Calculated properties

According to DFT-r2SCAN, tetragonal F8GePb (space group I4_1/amd, No. 141) has a ΔE for F2 release of 1.46 eV per molecule and a first-stage gravimetric F2 release capacity of 8.8 %.